{"compound": "Rh2MgB", "space_group": "Pmma", "method": "r2SCAN", "remark": "elastically unstable", "ρ [g/cm³]": 7.73}
{"compound": "Ga2ZnSrGe", "space_group": "Imm2", "method": "r2SCAN", "ρ [g/cm³]": 5.87}
{"compound": "FeLa3Sr", "space_group": "Pm-3m", "method": "r2SCAN", "ρ [g/cm³]": 5.07}
{"compound": "InTaF6", "space_group": "P1", "method": "r2SCAN", "ρ [g/cm³]": 5.21}